Calculated properties

- Ni2Si (Pnma), interstitial H, under 1 bar of H2, if no compound forms: DFT-r2SCAN (remark: not checked against measurements) log10 of the solubility in H atoms per host atom (100 °C) -16.5, log10 of the solubility in H atoms per host atom (400 °C) -10.7, log10 of the solubility in H atoms per host atom (800 °C) -8.0
- free-standing (010) slab of polar orthorhombic (Pca21) HfO2 with 6 cation layers, bare slab, in-plane cell relaxed, areas taken before relaxation, polar axis [001]: HSE06 on r²SCAN+rVV10 geometries (remark: this method missed its lab check; the k-mesh can miss a band edge) ionisation energy (from the bulk band edge, mean of both faces) 8.70 eV
- bare amorphous InGaZnO4, surface O atom (bonded to O and 2 Ga; 2.4 Å below the adsorbate-free surface's top heavy atom; one of 2 alike) beside reacted XeF2 (split into Xe (on Zn) and 2 × F (on Ga)), coverage 0.86 per nm²: r²SCAN on r²SCAN+rVV10 geometries (remark: one small patch, and a learned potential made the glass; other products may be lower) Bader charge of O (ground state) -0.71 e, range of the initial-state O 1s shifts over the like atoms (highest less lowest) 0.06 eV
- 5-layer stack of WS2 in AbA CaC BcB AbA BaB stacking, stacking written from the bottom layer up, anion sites capitalized: HSE06 on r²SCAN+rVV10 geometries (remark: not checked against measurements) conduction band minimum relative to the vacuum above (at K) -3.803 eV, share of the conduction band minimum on layer 1 from the bottom 0.00 %, share of the conduction band minimum on layer 2 from the bottom 0.00 %, share of the conduction band minimum on layer 3 from the bottom 0.00 %, share of the conduction band minimum on layer 4 from the bottom 100 %, share of the conduction band minimum on layer 5 from the bottom 0.00 %
- cubic MgO (Fm-3m, no. 225), substitutional nitrogen on the oxygen site (NO), ground-state configuration in each charge state: DFT-r2SCAN (remark: not checked against measurements) relaxation volume (charge 0) 3.1 Å³
- the reaction Al(CH3)2* + RhF6* → Al(CH3)2F* + RhF5* on Al/Rh-terminated RhAl(110): RPBE//rev-vdW-DF2 (remark: this method puts whole depositions too far uphill) reaction energy (each species adsorbed separately) -3.98 eV
- dissociative electron capture by gaseous HfHCl3 to give HfCl3⁻ and atomic hydrogen: ωB97M-V//ωB97X-D3(BJ) (remark: not checked against measurements) thermochemical threshold energy at 0 K 1.94 eV
- single niobium solute atom on a substitutional site 4.4 Å below the (110) surface of molybdenum: rev-vdW-DF2 (remark: this method missed its lab check on pure metals) substitution energy (Nb taken from solid Nb, Mo returned to solid Mo) -0.39 eV
- P + Ti system (two neutral atoms in free space), spin-polarized (unrestricted), lowest state found: scalar-relativistic MP2 (remark: less sure, as one determinant describes the pair poorly; unlike r2SCAN's) net number of unpaired spins (2 Å apart) 3
- acetylacetone (enol) adsorbed on Ge(100)-(2×1), with one Cl on each dimer atom, coverage 0.78 per nm², intact: r²SCAN+rVV10 (remark: not checked against measurements) adsorption energy (negative if bound) -0.39 eV
- HF-treated ZnO(10-10) (wurtzite, bare before treatment, 3.0 molecules adsorbed per nm²), reaction HF(g) → HF(surface, split or whole), cell area 1.34 nm²: rev-vdW-DF2//r²SCAN+rVV10 (remark: not checked against measurements) mean reaction energy (from zero up to this coverage) -1.55 eV, mean reaction energy (from 1.5 per nm² up to this coverage) -1.52 eV
- the reaction CH3N(CH3)CH2C* → CH3N(CH3)CHC* + H* on Al/Ni-terminated NiAl(110): rev-vdW-DF2 (remark: not checked against measurements) reaction energy (each species adsorbed separately) 0.02 eV
- reaction HCOOH* → HCO* + OH* on Ru(0001) precovered with 1.3 (EtCp) per nm², A = 1.59 nm²: r²SCAN+rVV10//rev-vdW-DF2 (remark: the same calculation in rev-vdW-DF2 missed its lab check on clean surfaces' barriers; any barrier to entering the layer is left out) energy of the transition state relative to the gas-phase reactant -0.78 eV
- the reaction Al(CH3CH(CH2)CH3)Cl2* → AlCl2* + CH3CH(CH2)CH3* on Al-terminated RuAl(100): optB88-vdW//rev-vdW-DF2 (remark: this method puts whole depositions too far uphill) reaction energy (each species adsorbed separately) 0.70 eV
- Al_4 on clean InP(110): r²SCAN+rVV10 (remark: this method missed its lab check; reactions weren't searched for, so a lower one may exist) energy of a form that breaks surface bonds, relative to the lowest intact form -0.66 eV
- alpha-quartz SiO2 (P3221, no. 154), substitutional niobium on the silicon site (NbSi), total magnetic moment 1 μB for q = 0 and 2 μB for q = -1: HISS (remark: such barriers missed their lab check, and real ones can be far lower) classical capture barrier from the configuration-coordinate curves (electron capture at charge 0) 0.02 eV, Marcus capture barrier (electron capture at charge 0) 0.02 eV
- pristine (0001) facet of β-phase Si3N4, C atom (in C9H24HfN3; bonded to 3 H, C and Hf) of the adsorbed product of the step Hf(NEtMe)4 → Hf(NEtMe)3* + NEtMe*, surface coverage 0.67 nm⁻²: PBEsol ΔSCF on r²SCAN+rVV10 geometries (remark: not checked against measurements; the surface is metastable, as it has a lower form; the product may have lower forms) core-level C 1s binding-energy shift (relative to C bonded to 3 H and C in gaseous Hf(NEtMe)4) 1.42 eV
- rhombohedral NbLiO3 (R3c, no. 161), LiNbO3 prototype, fully relaxed shear in the (0001)[2-1-10] slip system: RPBE (remark: not checked against measurements) engineering shear strain at the peak stress 10.5 %
- wurtzite GaN (P63mc), W on Ga's site, net spin 1 μB at charge +2 and 2 μB at charge +1: DD-r²SCAN (remark: such values missed their lab check) relaxation energy (charge +2, from the geometry of charge +1) 0.66 eV, Huang Rhys factor (charge +2, from the geometry of charge +1) 11, effective phonon energy (charge +2, along the +2/+1 configuration coordinate) 54 meV, relaxation energy (charge +1, from the geometry of charge +2) 0.65 eV, Huang Rhys factor (charge +1, from the geometry of charge +2) 11, effective phonon energy (charge +1, along the +2/+1 configuration coordinate) 52 meV
- the first intermediate in the aqueous cleavage of the Si-O bond of Si(OH)3-OSi(OH)F2 (a cluster model of SiO2) by HF with H3O⁺, 3 further explicit waters, etchant at 1 mol/L, its parts already together, associative path; at this point: adduct: B3LYP-D4/C-PCM Si-O distance (bond to the leaving group) 1.659 Å, Si-F distance (new bond) 1.688 Å, angle between the new bond and the bond to the leaving group 94 degrees
- amorphous GaZnO_x (Ga/Zn = 1/5), O atom (bonded to 4 Zn at 1.88 to 2.34 Å), defect-free quenched configuration #2: r²SCAN with semicore states (remark: such values missed their lab check; a learned potential made the glass; the sign means little, as η is near 1) quadrupole coupling C_Q of ¹⁷O 3.08 MHz
- distorted form of the adsorbate-free c-TaN(100) surface, surface Ta atom (bonded to 5 N, and to F of the adsorbate; 0.5 Å below the adsorbate-free surface's top heavy atom) beside reacted HF (split into F (on Ta) and H (on Ta)), surface coverage 0.65 nm⁻²: r²SCAN ΔSCF on r²SCAN+rVV10 geometries (remark: its lab check passed, but had no case like this; the thin slab distorts; the surface is metastable, as it has a lower form; the slab is probably too thin, so it may be 0.4 eV off; other products may be lower) core-level Ta 4f7/2 binding-energy shift (relative to the substrate's own line) 0.33 eV, initial-state part of the Ta 4f7/2 shift (relative to the substrate's own line) 0.14 eV, final-state (screening) part of the Ta 4f7/2 shift (relative to the substrate's own line) 0.19 eV
- hexagonal WC (P-6m2, no. 187), unsupported 2.41-nm-thick nanosheet with (0001) faces, made, 17 atomic planes, both outermost planes W, [1-100] transport at 300 K: PBEsol + non-self-consistent spin-orbit coupling on rescaled r²SCAN geometries (remark: not checked against measurements) ballistic conductance per width (Fermi level shifted by -0.2 eV) 12.9 G₀/nm, ballistic conductance per width (Fermi level shifted by -0.1 eV) 11.2 G₀/nm, ballistic conductance per width (Fermi level shifted by +0.1 eV) 9.94 G₀/nm, ballistic conductance per width (Fermi level shifted by +0.2 eV) 9.00 G₀/nm
- (001) face of silicon (2×1 structure, rest of the surface covered with H), band of the antisymmetric Si-H stretch of SiH3 bonded to Si (2 modes per cell) at the reacting site after the step Si2H6(g) → Si2H5* + H* (at the two atoms of one dimer (bare Si and bare Si)), simulation cell of 2.4 nm²: DFT-PBEsol (remark: the product may have lower forms) harmonic wavenumber (intensity-weighted mean) 2148 cm-1